compound; space group; system; functional; remark; result
sodium strontium phosphide NaSrP; P-62m, no. 189; electrons in the conduction band; r2SCAN with spin–orbit coupling; -; "Seebeck coefficient at 600 K and a carrier concentration of 1e+18 cm⁻³ -499 μV K⁻¹; Seebeck coefficient at 600 K and a carrier concentration of 1e+19 cm⁻³ -304 μV K⁻¹; Seebeck coefficient at 600 K and a carrier concentration of 1e+20 cm⁻³ -136 μV K⁻¹; Seebeck coefficient at 600 K and a carrier concentration of 1e+21 cm⁻³ -54 μV K⁻¹"
scandium tantalum cobalt antimonide ScTaCo2Sb2; Pmn2_1, no. 31; free holes; HSE06 with spin–orbit coupling; -; "Seebeck coefficient at 900 K and a carrier concentration of 1e+18 cm⁻³ 666 μV K⁻¹; Seebeck coefficient at 900 K and a carrier concentration of 1e+19 cm⁻³ 508 μV K⁻¹; Seebeck coefficient at 900 K and a carrier concentration of 1e+20 cm⁻³ 316 μV K⁻¹; Seebeck coefficient at 900 K and a carrier concentration of 1e+21 cm⁻³ 162 μV K⁻¹"
BaBrF5Pb2; P4/nmm, no. 129; -; DFT-r2SCAN; -; mean atomic volume 19.2 Å³ per atom
gallium aluminum nitride GaAlN2; Pmc2_1, no. 26; -; DFT-r2SCAN; -; "powder SHG coefficient 0.98 pm/V; largest second-harmonic generation d coefficient for all-parallel polarisations 1.35 pm/V; Miller coefficient 0.019 pm/V"
Ag2MnGaSe4; I-4; -; r2SCAN+rVV10; -; "rms displacement of Se along c at 298 K 0.148 Å; root-mean-square displacement of selenium perpendicular to the c axis at 298 K 0.139 Å"
AlBMg2O5; Pbam, no. 55; evaluated at temperature T = 600 K; DFT-r2SCAN; -; "median velocity of phonons carrying heat along the best-conducting direction 4.1 km s⁻¹; median lifetime of phonons carrying heat along the best-conducting direction 1.6 ps"
Be2GeSiP4; I-4; at 600 K; DFT-r2SCAN; -; "phonon thermal conductivity along the a axis 34 W/(m·K); κ_L along b 34 W/(m·K); lattice thermal conductivity along the c axis 32 W/(m·K)"
YCuSi; P63/mmc; -; DFT-r2SCAN; -; "plasma energy ħω_p 2.8 eV; rms Fermi velocity √⟨v_F²⟩ 0.35 ×10⁶ m/s; ħω_ln 17 meV; coupling-weighted RMS phonon energy 22 meV; λ⟨ω²⟩ 150 meV²; phonon energy at which the cumulative electron-phonon coupling λ(ω) reaches half its total 17 meV"
Bi2MgSnO6; R3; -; DFT-r2SCAN; signs depend on the cell's orientation; "linear EO (Pockels) coefficient r51 11.5 pm/V; linear EO (Pockels) coefficient r13 10.6 pm/V; linear EO (Pockels) coefficient r33 9.64 pm/V; linear EO (Pockels) coefficient r22 5.67 pm/V; linear EO (Pockels) coefficient r11 2.92 pm/V; linear EO (Pockels) coefficient r41 2.23 pm/V"
Ba3Ga2Ge4O14; P321; electrons; r2SCAN with spin–orbit coupling; -; "maximum power factor divided by relaxation time at room temperature 2.5 ×10¹⁰ W/(m K² s); maximum power factor divided by relaxation time at 600 K 6.9 ×10¹⁰ W/(m K² s); maximum power factor divided by relaxation time at 900 K 13 ×10¹⁰ W/(m K² s)"
Bi2HfNi4Sb2Zr2; I-42m, no. 121; -; DFT-r2SCAN; -; "Hf RMS displacement per axis at 298 K 0.065 Å; Zr RMS displacement per axis at 298 K 0.066 Å; Ni RMS displacement per axis at 298 K 0.073 Å; Bi RMS displacement per axis at 298 K 0.070 Å; Sb RMS displacement per axis at 298 K 0.072 Å"
La2RuZn; P21/m; Ru 3d core level, reference: ruthenium, in space group 194; DFT-r2SCAN; -; "electron binding energy with the Fermi level taken as zero 278.81 eV; core-level ΔE_b -1.19 eV; ΔBE (initial-state contribution) -1.39 eV; final-state screening contribution to the chemical shift 0.20 eV"
AsBBa3S7; Pnma, no. 62; -; r2SCAN+rVV10; -; "average frequency weighted by the Ba partial VDOS 79 cm⁻¹; average frequency weighted by the B partial VDOS 627 cm⁻¹; average frequency weighted by the As partial VDOS 232 cm⁻¹; average frequency weighted by the S partial VDOS 221 cm⁻¹"
TaRhSn; F-43m; electrons; HSE06 with spin–orbit coupling; -; "Seebeck coefficient at 600 K and a carrier concentration of 1e+18 cm⁻³ -566 μV K⁻¹; Seebeck coefficient at 600 K and a carrier concentration of 1e+19 cm⁻³ -369 μV K⁻¹; Seebeck coefficient at 600 K and a carrier concentration of 1e+20 cm⁻³ -186 μV K⁻¹; Seebeck coefficient at 600 K and a carrier concentration of 1e+21 cm⁻³ -79 μV K⁻¹"
calcium indium oxide CaIn5O8; F-43m, no. 216; -; DFT-r2SCAN; -; "superconducting Tc (mu* = 0.10) 16 K; superconducting Tc (mu* = 0.16) 11 K"
BaY2S4; Pnma; S 2p core level, reference: 2H-TaS2, in space group 194; DFT-r2SCAN; -; "binding energy below the valence band edge 160.02 eV; core-level ΔE_b -0.79 eV; ΔBE (initial-state contribution) -1.62 eV; final-state screening contribution to the chemical shift 0.83 eV"
zirconium copper silicide Zr3Cu4Si4; Immm, no. 71; -; DFT-r2SCAN; -; "ω_max 402 cm⁻¹; average phonon frequency 219 cm⁻¹; T_D derived from the average phonon frequency 421 K; largest frequency gap in the phonon band structure 29 cm⁻¹; zero-point energy 40.8 meV per atom; constant-volume specific heat (Cv, 298 K) 0.385 J/g·K"
Ba2CuTeO6; I4/mmm; at 600 K; DFT-r2SCAN; -; "median free path ℓ of the phonons that carry heat 4.1 nm; κ-weighted median phonon speed 2.8 km s⁻¹; median lifetime of the phonons responsible for heat conduction 1.8 ps"
zinc cobalt selenide ZnCo2Se4; Fd-3m, no. 227; free holes; HSE06 with spin–orbit coupling; -; "Seebeck coefficient at 900 K and a carrier concentration of 1e+18 cm⁻³ 195 μV K⁻¹; Seebeck coefficient at 900 K and a carrier concentration of 1e+19 cm⁻³ 443 μV K⁻¹; Seebeck coefficient at 900 K and a carrier concentration of 1e+20 cm⁻³ 264 μV K⁻¹; Seebeck coefficient at 900 K and a carrier concentration of 1e+21 cm⁻³ 100 μV K⁻¹"
AgOTeY; P4/nmm, no. 129; evaluated at temperature T = 300 K; DFT-r2SCAN; -; "phonon thermal conductivity along the a axis 2.2 W/(m·K); κ_L along b 2.2 W/(m·K); lattice thermal conductivity along the c axis 0.63 W/(m·K)"
TaS3; P21/m; -; r2SCAN with spin–orbit coupling; The undoped crystal's own electrons and holes change the coefficient by 10 μV/K or more up to 10¹⁹ per cm³ at 300 K, up to 10²⁰ at 600 K and up to 10²⁰ at 900 K, and the second set's often at heavier doping and lower temperature too. Those values, of which some even have their sign reversed, hang on the gap, and on giving electrons and holes the same relaxation time. r2SCAN usually makes a gap too narrow. HSE06 gives these bands a gap of 0.49 eV; "undoped electrical conductivity over relaxation time at room temperature 0.15 ×10¹⁸ per Ω m s; undoped electrical conductivity over relaxation time at 600 K 1.7 ×10¹⁸ per Ω m s; undoped electrical conductivity over relaxation time at 900 K 4.3 ×10¹⁸ per Ω m s"
Mg3Se2S; Cc; electrons; HSE06 with spin–orbit coupling; -; "maximum power factor divided by relaxation time at room temperature 3.2 ×10¹⁰ W/(m K² s); maximum power factor divided by relaxation time at 600 K 13 ×10¹⁰ W/(m K² s); maximum power factor divided by relaxation time at 900 K 27 ×10¹⁰ W/(m K² s)"
copper indium telluride CuIn5Te8; P-42m, no. 111; evaluated at temperature T = 300 K; r2SCAN+rVV10; -; "lattice thermal conductivity κ_L 2.3 W/(m·K); lattice thermal conductivity without isotope scattering 2.4 W/(m·K); polycrystalline lattice thermal conductivity (100 nm grain size) 1.4 W/(m·K); phonon thermal diffusivity 2.0 mm²/s; volumetric heat capacity at constant volume 1.18 MJ/(m³ K); specific-heat-weighted anharmonic phonon linewidth in percent of frequency 1.8"
MgHgS2; R3m; electrons; r2SCAN with spin–orbit coupling; -; "Seebeck coefficient at 900 K and a carrier concentration of 1e+18 cm⁻³ -403 μV K⁻¹; Seebeck coefficient at 900 K and a carrier concentration of 1e+19 cm⁻³ -215 μV K⁻¹; Seebeck coefficient at 900 K and a carrier concentration of 1e+20 cm⁻³ -79 μV K⁻¹"